With r2SCAN ΔSCF on r2SCAN+rVV10 geometries, we obtain for a C atom (in C4H10AlO4; bonded to 3 H and Al) of the adsorbed product of the step O-AlMe(OiPr)* + O3 → O-AlMe(OCMe2-OOOH)* (earlier: AlMe2(OiPr) monomer binds at O-H and loses Me as CH4) on hydroxylated α-Al2O3(0001), with 15.3 bridging OH per nm² (coverage 0.73 per nm²) (remark: not checked against measurements; the product may have lower forms) a C 1s XPS chemical shift vs. gas-phase DMAI (its C bonded to 3 H and Al) of -2.25 eV, an initial-state part of the C 1s shift (relative to C bonded to 3 H and Al in gaseous AlMe2(OiPr)) of -1.34 eV and a relaxation (final-state) contribution to the C 1s core-level shift relative to C bonded to 3 H and Al in gaseous (CH3)2AlOCH(CH3)2 of -0.91 eV.
With rev-vdW-DF2, we obtain for Be4(NO3)6O in the solid state (crystal type: molecular, space group: P3, formula units per primitive cell: 3) a ρ_calc of 2.033 g/cm3, a lattice constant a of 13.615 Å, a lattice constant c of 6.474 Å and a lowest zone-center optical phonon frequency of 19 cm^-1.